Calculated properties

Calculations on HfV4W [F-43m] (using the TiV4W cell parameters) with MACE-MPA-0 (machine-learned potential) (remark: without LO-TO splitting) yield a top zone-centre optical mode of 319 cm⁻¹.

With DFT-PBEsol, we obtain for Cd2SnO4 (cadmium stannate) [Pbam] ([001], [010] shear strain component = +2.4%) (remark: without LO-TO splitting) a top zone-centre optical mode of 588 cm⁻¹.

With DFT-PBEsol, we obtain for Sr4AuGa [P4/mmm] (remark: without LO-TO splitting) a top zone-centre optical mode of 122 cm⁻¹.

With PET-OMat-S (machine-learned potential), we obtain for SrAg2SiTe4 [I222] (remark: without LO-TO splitting) a top zone-centre optical mode of 337 cm⁻¹.